First-principles data

formula & space group & theory & remark & formation energy [eV/atom] \\
\hline
trigonal MgRh2O6 & P-31m & rev-vdW-DF2 & - & -1.24 \\
hexagonal KBC & P6_3/mmc & PET-MAD-S 1.6 (machine-learned potential) & - & 0.08 \\
rhombohedral Cd3HgS3Se & R3m & DFT (LDA) & - & -0.53 \\
triclinic Pt2SnPdSe8 & P-1 & optPBE-vdW & - & -0.34 \\
tetragonal NiPt2Pd & P4/mmm & DFT-PBEsol & - & -0.07 \\
orthorhombic TaWMo2P4 & Pmm2 & vdW-DF-cx & doubtful: it includes the strain energy of another functional's geometry & -0.69 \\
Sc4GaN5 & R-3m & DFT-PBEsol & - & -1.67 \\
tetragonal Hf2MoPd & P4/mmm & PET-MAD-S 1.6 (machine-learned potential) & - & -0.45 \\
MgB2C2 & I4/mcm & DFT (LDA) & - & -0.02 \\
monoclinic NaSr2LaTe4 & P2/m & DFT (r2SCAN) & - & -1.83 \\
MgYAu2 & Fm-3m & DFT-PBEsol & - & -0.78 \\
monoclinic HfTiS3Se & Cm & rVV10 & doubtful: it relaxed to a cell whose proportions differ from the given one's by over 8% & -1.47 \\
tetragonal Rb2Li2OBr2 & I4/mmm & vdW-DF2 & - & -1.80 \\
rhombohedral KAg2BiCl6 & R-3 & optB86b-vdW & doubtful: it includes the strain energy of another functional's geometry & -1.11 \\
Nb4InB2P & P-6m2 & DFT-PBEsol & - & -0.68 \\
cubic Nb6RhNi & Pm-3 & DFT (r2SCAN) & - & -0.20 \\
monoclinic AgHgAlTe3 & Cm & DFT-PBEsol & - & -0.23 \\
monoclinic TiSe2Br2 & C2/m & rVV10 & - & -1.03 \\
rhombohedral BeCd3Se4 & R3m & DFT-PBEsol & - & -0.54 \\
trigonal CsYCdBr6 & P312 & DFT (r2SCAN) & - & -1.91 \\
monoclinic Hf3FeCo2Pt6 & C2/m & r2SCAN+rVV10 & doubtful: it includes the strain energy of another functional's geometry & -0.83 \\
orthorhombic OsOI2 & Immm & r2SCAN+rVV10 & doubtful: it includes the strain energy of another functional's geometry & -0.55 \\
tetragonal PbGe13 & I-4m2 & rSCAN & doubtful: it includes the strain energy of another functional's geometry & 0.06 \\
trigonal KScMnCl6 & P312 & DFT (r2SCAN) & - & -2.17 \\
tetragonal CsNaHgSe2 & I-4m2 & WC & - & -0.84 \\
monoclinic Cs2LaBiS4 & P2/m & DFT (LDA) & - & -1.43 \\
tetragonal HfIn2Ga & I-4m2 & r2SCAN+SOC & - & -0.18 \\
In5As4Sb & I-4m2 & PET-MAD-S 1.6 (machine-learned potential) & - & -0.34 \\
orthorhombic TaVNi6 & Cmmm & PET-OMat-S (machine-learned potential) & - & -0.28 \\
monoclinic MgPbSn2Te4 & P2/m & DFT-PBEsol & - & -0.42 \\
trigonal ZnIn2GeO6 & P-3m1 & DFT (LDA) & doubtful: it includes the strain energy of another functional's geometry & -1.52 \\
trigonal Nb2Ta4Mo3 & P-3m1 & PET-OMAD-S (machine-learned potential) & - & -0.09 \\